DFT results

According to DFT-r2SCAN, Mg2Ge2As3P in C2, monoclinic (remark: without LO-TO splitting) has a top zone-centre optical mode of 363 1/cm.